Computed values

Formula, Space group, Theory, Remark, Result, experiment
MnNiSi, Pnma, DFT (r2SCAN), -, highest phonon frequency ω_max 432 cm-1; first moment of the normalized phonon density of states 255 cm-1; TD derived from the average phonon frequency 488 K; largest phonon band gap 71 cm-1; phonon zero-point energy EZP 47.3 meV/atom; specific heat at constant volume at 298 K 0.460 kJ/(kg K), -
hexagonal Al5O8, P63mc, DFT (r2SCAN), "may be too low, without LO-TO splitting", highest phonon frequency ω_max 854 cm-1, -
tetragonal LaIr2As2, P4/nmm, DFT (r2SCAN), -, highest phonon frequency ω_max 279 cm-1; first moment of the normalized phonon density of states 144 cm-1; TD derived from the average phonon frequency 277 K; largest phonon band gap 0 cm-1; phonon zero-point energy EZP 26.9 meV/atom; specific heat at constant volume at 298 K 0.177 kJ/(kg K), -
orthorhombic NbO2I, Pnma, r2SCAN+rVV10, -, highest phonon frequency ω_max 937 cm-1; highest LO phonon frequency at Γ 849 cm-1; first moment of the normalized phonon density of states 305 cm-1; TD derived from the average phonon frequency 586 K; largest phonon band gap 82 cm-1; phonon zero-point energy EZP 56.8 meV/atom, -
monoclinic ordered GeSe0.5S0.5, P21/m, r2SCAN+rVV10, -, highest phonon frequency ω_max 318 cm-1; highest LO phonon frequency at Γ 317 cm-1; first moment of the normalized phonon density of states 157 cm-1; TD derived from the average phonon frequency 302 K; largest phonon band gap 34 cm-1; phonon zero-point energy EZP 29.3 meV/atom, -
Ti, P6/mmm, DFT (r2SCAN), -, highest phonon frequency ω_max 308 cm-1; first moment of the normalized phonon density of states 192 cm-1; TD derived from the average phonon frequency 369 K; largest phonon band gap 0 cm-1; phonon zero-point energy EZP 35.7 meV/atom; specific heat at constant volume at 298 K 0.483 kJ/(kg K), "Ti (hcp, P63/mmc): Debye temperature 430 K"
MgNi2IrO6, R3, r2SCAN+U, -, highest phonon frequency ω_max 700 cm-1; first moment of the normalized phonon density of states 375 cm-1; TD derived from the average phonon frequency 719 K; largest phonon band gap 27 cm-1; phonon zero-point energy EZP 69.7 meV/atom; specific heat at constant volume at 298 K 0.436 kJ/(kg K), -
monoclinic Mn2PtS6, C2/m, r2SCAN+rVV10, -, highest phonon frequency ω_max 380 cm-1; first moment of the normalized phonon density of states 248 cm-1; TD derived from the average phonon frequency 475 K; largest phonon band gap 32 cm-1; phonon zero-point energy EZP 46.1 meV/atom; specific heat at constant volume at 298 K 0.396 kJ/(kg K), -
zinc-blende MnSe, F-43m, DFT (r2SCAN), -, highest phonon frequency ω_max 255 cm-1; first moment of the normalized phonon density of states 151 cm-1; TD derived from the average phonon frequency 289 K; largest phonon band gap 19 cm-1; phonon zero-point energy EZP 28.0 meV/atom; specific heat at constant volume at 298 K 0.353 kJ/(kg K), "MnSe (cubic, Fm-3m): Debye temperature 360 K"
cubic PtIn8O8, Fm-3m, DFT (r2SCAN), -, highest phonon frequency ω_max 626 cm-1; first moment of the normalized phonon density of states 273 cm-1; TD derived from the average phonon frequency 524 K; largest phonon band gap 31 cm-1; phonon zero-point energy EZP 50.8 meV/atom; specific heat at constant volume at 298 K 0.287 kJ/(kg K), -
monoclinic ZnC4O4·2H2O, C2/c, DFT (r2SCAN), -, highest phonon frequency ω_max 3565 cm-1; highest LO phonon frequency at Γ 3565 cm-1; first moment of the normalized phonon density of states 874 cm-1; TD derived from the average phonon frequency 1677 K; largest phonon band gap 1158 cm-1; phonon zero-point energy EZP 162.6 meV/atom, -
orthorhombic MgTi2O4, Imma, r2SCAN+U, -, highest phonon frequency ω_max 776 cm-1; highest LO phonon frequency at Γ 776 cm-1; first moment of the normalized phonon density of states 372 cm-1; TD derived from the average phonon frequency 714 K; largest phonon band gap 0 cm-1; phonon zero-point energy EZP 69.2 meV/atom, -
rhombohedral RbIn3Cr2O8(OH)6, R-3m, DFT (r2SCAN), -, highest phonon frequency ω_max 3641 cm-1; highest LO phonon frequency at Γ 3638 cm-1; first moment of the normalized phonon density of states 667 cm-1; TD derived from the average phonon frequency 1279 K; largest phonon band gap 2561 cm-1; phonon zero-point energy EZP 124.0 meV/atom, -
orthorhombic LaZrO2N, Pnma, DFT (r2SCAN), -, highest phonon frequency ω_max 765 cm-1; first moment of the normalized phonon density of states 304 cm-1; TD derived from the average phonon frequency 583 K; largest phonon band gap 99 cm-1; phonon zero-point energy EZP 56.5 meV/atom; specific heat at constant volume at 298 K 0.368 kJ/(kg K), -
triclinic MoO(SO4), P-1, r2SCAN+U, -, highest phonon frequency ω_max 1269 cm-1; highest LO phonon frequency at Γ 1256 cm-1; first moment of the normalized phonon density of states 493 cm-1; TD derived from the average phonon frequency 946 K; largest phonon band gap 233 cm-1; phonon zero-point energy EZP 91.7 meV/atom, -
hexagonal Sc4InN3, P63/mmc, DFT (r2SCAN), -, highest phonon frequency ω_max 591 cm-1; first moment of the normalized phonon density of states 324 cm-1; TD derived from the average phonon frequency 622 K; largest phonon band gap 0 cm-1; phonon zero-point energy EZP 60.3 meV/atom; specific heat at constant volume at 298 K 0.475 kJ/(kg K), -